DFT results

Q: What does vdW-DF3-opt1 give for Zn2In [Cmcm]?
A: The density of states within about 0.2 eV of the Fermi level is 0.333 states/eV per atom.

Task: estimate the GLLB-SC result for Pb3MgS4 [P3m1, trigonal].
Answer: calculated smallest direct gap 2.842 eV